Computed values

According to r2SCAN, YbZn13 (space group Fm-3c, cubic) has a plasma frequency of 3.56 eV, a rms Fermi velocity of 6.61 ×10⁵ m/s and a resistivity times mean free path of 27.6 ×10⁻¹⁶ Ω m².

At the r2SCAN level, Ca2MnGe2 (space group C2/m, monoclinic) shows a plasma frequency of 0.83 eV, a rms Fermi velocity of 1.71 ×10⁵ m/s, a resistivity times mean free path of 148 ×10⁻¹⁶ Ω m², a lowest plasma frequency of 0.40 eV, a highest plasma frequency of 1.30 eV and a resistivity times mean free path along best axis of 70.0 ×10⁻¹⁶ Ω m².

According to r2SCAN, Sr2Pt4Ge3Bi (space group P-4m2, tetragonal) has a plasma frequency of 4.58 eV, a rms Fermi velocity of 6.20 ×10⁵ m/s, a resistivity times mean free path of 15.3 ×10⁻¹⁶ Ω m², a lowest plasma frequency of 2.88 eV, a highest plasma frequency of 5.23 eV and a resistivity times mean free path along best axis of 11.5 ×10⁻¹⁶ Ω m².

According to r2SCAN+rVV10, La6Co2Ir (space group P-31m) has a plasma frequency of 3.44 eV, a rms Fermi velocity of 4.27 ×10⁵ m/s, a resistivity times mean free path of 18.9 ×10⁻¹⁶ Ω m², a lowest plasma frequency of 3.29 eV, a highest plasma frequency of 3.52 eV and a resistivity times mean free path along best axis of 18.7 ×10⁻¹⁶ Ω m².

At the r2SCAN level, Sc3Ru3SiAs2 (space group P-62m, hexagonal) shows a plasma frequency of 3.73 eV, a rms Fermi velocity of 5.86 ×10⁵ m/s, a resistivity times mean free path of 21.6 ×10⁻¹⁶ Ω m², a lowest plasma frequency of 1.06 eV, a highest plasma frequency of 6.29 eV and a resistivity times mean free path along best axis of 7.84 ×10⁻¹⁶ Ω m².

According to r2SCAN+U+rVV10, NaV3Br8 (space group R-3m, rhombohedral) has a plasma frequency of 0.47 eV, a rms Fermi velocity of 0.88 ×10⁵ m/s, a resistivity times mean free path of 210 ×10⁻¹⁶ Ω m², a lowest plasma frequency of 0.47 eV, a highest plasma frequency of 0.48 eV and a resistivity times mean free path along best axis of 189 ×10⁻¹⁶ Ω m².

According to r2SCAN, α-Sm (space group R-3m) has a plasma frequency of 3.50 eV, a rms Fermi velocity of 3.89 ×10⁵ m/s, a resistivity times mean free path of 16.4 ×10⁻¹⁶ Ω m², a lowest plasma frequency of 3.47 eV, a highest plasma frequency of 3.55 eV and a resistivity times mean free path along best axis of 14.6 ×10⁻¹⁶ Ω m².

At the r2SCAN level, Ta4Ru (space group I4/m, tetragonal) shows a plasma frequency of 5.13 eV, a rms Fermi velocity of 5.50 ×10⁵ m/s, a resistivity times mean free path of 11.2 ×10⁻¹⁶ Ω m², a lowest plasma frequency of 4.68 eV, a highest plasma frequency of 5.94 eV and a resistivity times mean free path along best axis of 8.07 ×10⁻¹⁶ Ω m².